Formula; Case; Functional; Remark; Result
BaZrO3 perovskite (2 Gd_Ba + 1 Ba vacancy per 8 f.u.); lowest arrangement found, stress-free, space group Pmm2, pseudocubic axes a ≤ b ≤ c, single domain at 0 K and fixed strain; DFT-LDA; not checked against measurements; "dielectric constant along c between fields of ±1 MV/cm 31.6; field-induced polarization at 1 MV/cm along the c axis 2.71 μC/cm²; energy stored per unit volume in a 1 MV/cm field parallel to c 1.35 J/cm³"
Ruddlesden-Popper form of Ca4Ti3O10; (001) film at +2% biaxial strain, space group Pc, the ideal Ruddlesden-Popper cell's axes a ≤ b, single domain at 0 K and fixed strain; DFT (PBEsol); "the same calculation in r2SCAN+rVV10 missed its lab check; the Ruddlesden-Popper cell can't hold tilts that may lower it; the cell is polar, so this may be a frozen ferroelectric's response"; "relative permittivity normal to the film between −1 and +1 MV/cm 30.9; out-of-plane ΔP at 1 MV/cm (stiffer polarity) 2.62 μC/cm²; out-of-plane Wst at 1 MV/cm (stiffer field polarity) 1.31 J/cm³"